HSE06 run on HfO₂/N-incorporated SiO₂ on (001) silicon, O atom (bonded to 2 Si at 1.65 to 1.67 Å and 1 Hf at 2.49 Å; 2.7 Å into the amorphous SiO2 from the SiO2/HfO2 interface nearest the channel's lower face) in a stack (remark: one small model of the interface) finished: O IAO charge (ground state) = -0.90 e
HSE06 run on SiO₂ on (001) silicon (model 2), O atom (bonded to 2 Si at 1.59 Å with an angle of 163°; 3.6 Å from the defect's centre; 3.9 Å into the amorphous SiO2 from the interface) at an O vacancy (charge 0; 2.5 Å into the amorphous SiO2 from the interface) in a stack (remark: one small model of the interface) finished: O IAO charge (ground state) = -0.94 e